First-principles data

C$_{10}$H$_{14}$N$_4$O$_2$ in Cc / HSE06 / calculated band gap: 4.74 eV
SrCaPtAu in Amm2 / r²SCAN / colour CIELAB (L*): 74 / colour CIELAB (a*): -2 / colour CIELAB (b*): 2 / colour CIELAB (C*): 3
MoW$_3$Se$_4$S$_4$ in P$\bar{6}$m2 / r²SCAN+rVV10 / distance to the next valence band: 0.06 eV
C$_{14}$H$_{19}$NO in P2$_1$ / r²SCAN+rVV10 / field gradient Vzz (O): -17.7 ×10²¹ V/m² / field gradient's asymmetry (O): 0.31 / quadrupole coupling size (O): 11.0 MHz / highest NQR line (O): 3.23 MHz / field gradient Vzz (N): -9.33 ×10²¹ V/m² / field gradient's asymmetry (N): 0.22
RhPd14Ag in Amm2 / r²SCAN / volume: 15.1 Å³/atom
Ag$_4$PdSr in F$\bar{4}$3m / r²SCAN / energy of formation: -0.17 eV/atom
CuPdZrSc in F$\bar{4}$3m / r²SCAN / permittivity at 633 nm (ε1): -4.4 / permittivity at 633 nm (ε2): 7.9
VLi$_4$N$_3$ in Ibca / r²SCAN / energy of formation: -0.99 eV/atom
TlSe-type InTlS$_2$ / r²SCAN+rVV10 / energy of formation: -0.68 eV/atom
Eu2As2O7 in P1 / r²SCAN / plasma frequency: 0.15 eV / rms Fermi velocity: 0.09 ×10⁵ m/s / resistivity times mean free path: 217 ×10⁻¹⁶ Ω m² / lowest plasma frequency: 0.11 eV / highest plasma frequency: 0.16 eV / resistivity times mean free path along best axis: 179 ×10⁻¹⁶ Ω m²
HAsO2 in Pna21 / r²SCAN+rVV10 / hole mass (along c): 1.2 m_e / hole mass (along a): 2.3 m_e / hole mass (along b): 3.2 m_e
Hf4PTe5 in C2/m / r²SCAN+rVV10 / unscreened plasma energy of free electrons: 2.28 eV / least unscreened plasma energy over polarisations: 1.08 eV / lowest plasmon: 18.28 eV / sunlight absorbed by an opaque piece: 56 % / daylight through a 10 nm film: 30 % / width of hyperbolic range: 0.34 eV